{"compound": "the reaction SiCl2SiCl3* → SiCl3* + SiCl2* on Si-terminated TiSi(210) (axes b < c < a)", "method": "r2SCAN+rVV10//rev-vdW-DF2", "remark": "the same calculation in rev-vdW-DF2 missed its lab check; an earlier saddle may be higher", "reaction barrier measured from the adsorbed reactant [eV]": 0.63}
{"compound": "CH3CHNCH3(a) → CH3CNCH3(a) + H(a) on RhAl(110)-Al/Rh", "method": "optB88-vdW//rev-vdW-DF2", "remark": "the same calculation in rev-vdW-DF2 missed its lab check", "reaction barrier measured from the adsorbed reactant [eV]": 0.29, "transition-state energy relative to the gas-phase reactant [eV]": -0.87}
{"compound": "elementary step C2* → 2C* on HfN(100) terminated by both Hf and N", "method": "r2SCAN+rVV10//rev-vdW-DF2", "remark": "the same calculation in rev-vdW-DF2 missed its lab check; the program warned about an electronic state", "reaction barrier measured from the adsorbed reactant [eV]": 2.96}
{"compound": "*BHCl2 → *BHCl + *Cl over Mo(321)", "method": "rev-vdW-DF2", "remark": "this method missed its lab check", "reaction barrier measured from the adsorbed reactant [eV]": 0.07, "transition-state energy relative to the gas-phase reactant [eV]": -2.45}
{"compound": "elementary step Al(CH3)I* → AlI* + CH3* on θ-CuAl2(001) with Al termination", "method": "rev-vdW-DF2", "remark": "this method missed its lab check", "reaction barrier measured from the adsorbed reactant [eV]": 0.60}
{"compound": "*CH3CH2CH2CH → *CH3CH2CH2C + *H over Ni(111)", "method": "RPBE//rev-vdW-DF2", "reaction barrier measured from the adsorbed reactant [eV]": 0.10}
{"compound": "the reaction CH3* → CH2* + H* on Ni/Si-terminated NiSi(010) (axes b < a < c)", "method": "optB88-vdW//rev-vdW-DF2", "remark": "the same calculation in rev-vdW-DF2 missed its lab check", "reaction barrier measured from the adsorbed reactant [eV]": 1.51}
{"compound": "cyclo[C(CH2CH3)(SiI)CHCHCHCH]* → EtCp* + SiI* on Si-terminated CoSi2(111)", "method": "r2SCAN+rVV10//rev-vdW-DF2", "remark": "the same calculation in rev-vdW-DF2 missed its lab check", "reaction barrier measured from the adsorbed reactant [eV]": 1.02}
{"compound": "reaction Rh(cod)(Cp)* → Rh(cyclo[CCHCHCHCH])(cod)* + H* on Rh(111) precovered with 3.8 NH per nm²", "system": "1.57 nm² cell, cod: 1,5-cyclooctadiene", "method": "optB88-vdW//rev-vdW-DF2", "remark": "the same calculation in rev-vdW-DF2 missed its lab check on clean surfaces' barriers", "reaction barrier measured from the adsorbed reactant [eV]": 0.34}
{"compound": "reaction CpH* → (Cp)* + H* on Si-terminated tetragonal MoSi2(112)", "method": "r2SCAN+rVV10//rev-vdW-DF2", "remark": "the same calculation in rev-vdW-DF2 missed its lab check", "reaction barrier measured from the adsorbed reactant [eV]": 1.25, "transition-state energy relative to the gas-phase reactant [eV]": -0.72}
{"compound": "the reaction MeCpH* → (MeCp)* + H* on Al/Sc-terminated Al3Sc(111)", "system": "MeCpH: 1-methylcyclopentadiene", "method": "RPBE//rev-vdW-DF2", "reaction barrier measured from the adsorbed reactant [eV]": 0.39, "transition-state energy relative to the gas-phase reactant [eV]": 0.37}
{"compound": "surface reaction Rh(CH2CCH2)(CO)2(a) → Rh(CO)2(a) + CH2CCH2(a) on Si-terminated MnP-structured RhSi(011) (axes b < a < c)", "method": "rev-vdW-DF2", "remark": "this method missed its lab check", "reaction barrier measured from the adsorbed reactant [eV]": 0.98}
{"compound": "reaction Ru(C2H5)Cp(CO)2* → Ru(C2H5)Cp(CO)* + CO* on Ru(0001) precovered with 7.5 H per nm²", "system": "supercell area of 1.59 nm²", "method": "r2SCAN+rVV10//rev-vdW-DF2", "remark": "the same calculation in rev-vdW-DF2 missed its lab check on clean surfaces' barriers", "reaction barrier measured from the adsorbed reactant [eV]": 0.10, "transition-state energy relative to the gas-phase reactant [eV]": -2.98, "ΔEa,app (covered − clean), with gas-phase reference states [eV]": 0.19}
{"compound": "the reaction CH3O* → HCHO* + H* on Si-terminated HfSi(210) (axes b < c < a)", "method": "RPBE//rev-vdW-DF2", "reaction barrier measured from the adsorbed reactant [eV]": 1.83}
{"compound": "loss of hydrogen from SiH3OCH(CH2N(CH3)2)(CH3)* to form SiH2OCH(CH2N(CH3)2)(CH3)* and H* on the Si-terminated (111) facet of NiSi2", "method": "optB88-vdW//rev-vdW-DF2", "remark": "the same calculation in rev-vdW-DF2 missed its lab check; it probably has a faster way to split", "reaction barrier measured from the adsorbed reactant [eV]": 0.87, "transition-state energy relative to the gas-phase reactant [eV]": -0.15}
{"compound": "CH3CH(a) → CH2CH(a) + H(a) on TiN(100)-N/Ti", "method": "optB88-vdW//rev-vdW-DF2", "remark": "the same calculation in rev-vdW-DF2 missed its lab check", "reaction barrier measured from the adsorbed reactant [eV]": 1.13}